{"compound": "Ru atom dissolved interstitially in amorphous HfO2", "system": "charge q = +2, EF − E_VBM = Eg/2, mean of the per-cell minimum-energy sites", "method": "r²SCAN", "remark": "not checked against measurements; a learned potential made the glass", "solution energy (against bulk Ru) [eV]": 2.66, "solution energy (against a free Ru atom) [eV]": -3.61}
{"compound": "cubic VC", "space_group": "Fm-3m, no. 225", "system": "hydrogen trapped by the vanadium vacancy, 5 V neighboring H, off-lattice displacement of host C, counting the cost of forming the vacancy, H and V chemical potentials from gas-phase H2 and elemental V", "method": "r²SCAN", "remark": "not checked against measurements; run without spin, though r2SCAN would give the crystal moments", "solution energy (without zero-point energy) [eV]": 4.10, "solution energy (with zero-point energy) [eV]": 4.12}
{"compound": "Mg-atom interstitial in amorphous SiCN:H film material with hydrogen concentration of 39 at.%", "system": "charge 0 e, most stable site in each amorphous cell, cell-averaged", "method": "HSE06 on r2SCAN geometries", "remark": "not checked against measurements; the glass is a bond-switching model", "solution energy (against a free Mg atom) [eV]": -1.45}
{"compound": "an extra Mg atom in amorphous SiO2 of ordinary density, built by bond switching", "system": "charge +1, Fermi level at mid-gap, mean over cells' lowest sites", "method": "HSE06 on r2SCAN geometries", "remark": "not checked against measurements; the glass is a bond-switching model", "solution energy (against a free Mg atom) [eV]": -0.97}
{"compound": "Ru atom dissolved interstitially in amorphous La2O3", "system": "charge q = +3, EF − E_VBM = Eg/2, mean of the per-cell minimum-energy sites", "method": "PBEsol on r2SCAN geometries", "remark": "not checked against measurements; a learned potential made the glass; the glass settled further in some cells; this method may prefer other sites", "solution energy (against bulk Ru) [eV]": 1.75, "solution energy (against a free Ru atom) [eV]": -6.02}
{"compound": "cubic TaC", "space_group": "Fm-3m, no. 225", "system": "interstitial B atom, lowest-energy site, B coordinated by 3 C and 1 Ta, B from B2H6 with H2 as by-product", "method": "PBEsol on rescaled r2SCAN geometries", "remark": "not checked against measurements", "solution energy (without zero-point energy) [eV]": 3.73, "solution energy (with zero-point energy from r2SCAN) [eV]": 3.43}
{"compound": "organosilicate glass (SiCOH) with 25% of the bridging O atoms replaced by CH2 (Si32C16O48H32 supercell)", "system": "one Cl2 molecule, most stable site in a single supercell, center 2.85 Å from the nearest unperturbed host atom, shortest guest–host distance d(Cl–H) = 2.42 Å", "method": "r2SCAN on r2SCAN+rVV10 geometries", "remark": "not checked against measurements; the glass is a bond-switching model; for the intact gas, which may also react with the glass", "solution energy (from the free gas, negative if bound) [eV]": -0.20}
{"compound": "Rh_i in a-SiN:H ([H] = 20 at.%)", "system": "charge q = -1, EF − E_VBM = Eg/2, mean of the per-cell minimum-energy sites", "method": "DD-PBE0 on r2SCAN geometries", "remark": "not checked against measurements; the glass is a bond-switching model; the glass settled further in some cells", "solution energy (against a free Rh atom) [eV]": -3.07}